Q: What does PBEsol ΔSCF on r2SCAN+rVV10 geometries give for a Si atom (bonded to 2 H, and to 2 Si of the surface) of intact adsorbed SiH2 on bare Si(100), with buckled dimers (p(2×2)) (coverage 0.85 per nm²) (remark: its lab check passed, but had no case like this)?
A: The E_B(Si 2p3/2) (adsorbate-free surface E_vac = 0, calibrated to one experimental line) is 104.78 eV and the ΔE_B(Si 2p3/2) relative to the substrate line is 0.44 eV.

Task: estimate the HSE06 ΔSCF on r2SCAN+rVV10 geometries result for a Si atom (in H4NSi; bonded to 2 H and N, and to O of the surface) of the adsorbed product of the step O-SiH2(NEt2)* + NH3 → O-SiH2(NH2)* + HNEt2 (earlier: SiH2(NEt2)2 binds at O-H and loses NEt2 as HNEt2) on (101)-oriented α-cristobalite SiO2 with a single-silanol surface concentration of 4.9 × 10¹⁴ cm⁻² (adsorption density 0.61 nm⁻²) (remark: its lab check passed, but had no case like this; the product may have lower forms).
Answer: E_B(Si 2p3/2) (adsorbate-free surface E_vac = 0, calibrated to one experimental line) 107.71 eV and ΔE_B(Si 2p3/2) relative to the substrate line -0.98 eV

Task: estimate the r2SCAN ΔSCF on r2SCAN+rVV10 geometries result for a surface Si atom (bonded to 4 Ni and Si, and to Si of the adsorbate; 0.2 Å above the adsorbate-free surface's top heavy atom) beside reacted SiMe3Cl (split into C3H9Si (on Si) and Cl (on Si)) on clean NiSi(010) (Pnma setting, b the shortest axis) (adsorption density 0.89 nm⁻²) (remark: its lab check passed, but had no case like this; the thin slab distorts; the surface is metastable, as it has a lower form; other products may be lower).
Answer: Si 2p3/2 core-level binding energy relative to E_F (calibrated against one experimental peak) 98.87 eV, ΔE_B(Si 2p3/2) relative to the substrate line -0.69 eV, ΔBE_initial(Si 2p3/2) vs. substrate peak -0.69 eV and Si 2p3/2 final-state shift vs. the substrate line 0.00 eV

Q: What does r2SCAN ΔSCF on r2SCAN+rVV10 geometries give for a Si atom (in C3H9Si; bonded to 3 C, and to O of the surface) of the adsorbed product of the step SiMe3(NMe2) → SiMe3* + NMe2* on clean MgO(100) (adsorption density 0.71 nm⁻²) (remark: its lab check passed, but had no case like this; the product may have lower forms)?
A: The E_B(Si 2p3/2) (adsorbate-free surface E_vac = 0, calibrated to one experimental line) is 105.33 eV.

Q: What does r2SCAN ΔSCF on r2SCAN+rVV10 geometries give for a surface Si atom (bonded to 3 Co and 2 Si, and to Cl and W of the adsorbate; 0.1 Å above the adsorbate-free surface's top heavy atom) beside reacted WCl5 (split into Cl2W (on Co and Si), 2 × Cl (on Si) and Cl (on Co and Si)) on bare CoSi2(111), ending in a Si-Co-Si trilayer (coverage 0.91 per nm²) (remark: its lab check passed, but had no case like this; other products may be lower)?
A: The Si 2p3/2 core-level binding energy relative to E_F (calibrated against one experimental peak) is 99.64 eV, the ΔE_B(Si 2p3/2) relative to the substrate line is 0.25 eV, the ΔBE_initial(Si 2p3/2) vs. substrate peak is 0.21 eV and the Si 2p3/2 final-state shift vs. the substrate line is 0.04 eV.

Q: What does HSE06 ΔSCF on r2SCAN+rVV10 geometries give for a surface Si atom (bonded to H and 3 N; 2.2 Å below the adsorbate-free surface's top heavy atom) beside reacted SiHMe3 (split into C3H9Si (on N) and H (on Si)) on amorphous Si3N4 with 4.3 NH2 and 4.3 NH per nm² (coverage 0.86 per nm²) (remark: its lab check passed, but had no case like this; one small patch, and a learned potential made the glass; the surface is metastable, as it has a lower form; other products may be lower)?
A: The E_B(Si 2p3/2) (adsorbate-free surface E_vac = 0, calibrated to one experimental line) is 104.73 eV and the ΔE_B(Si 2p3/2) relative to the substrate line is -0.54 eV.

Q: What does PBEsol ΔSCF on r2SCAN+rVV10 geometries give for a Si atom (in C3H9Si; bonded to 3 C, and to O of the surface) of reacted SiMe3Cl (split into C3H9Si (on O) and Cl (on In)) on amorphous InGaZnO4 with 6.9 OH per nm² (coverage 0.86 per nm²) (remark: its lab check passed, but had no case like this; one small patch, and a learned potential made the glass; the surface is metastable, as it has a lower form; other products may be lower)?
A: The E_B(Si 2p3/2) (adsorbate-free surface E_vac = 0, calibrated to one experimental line) is 106.06 eV.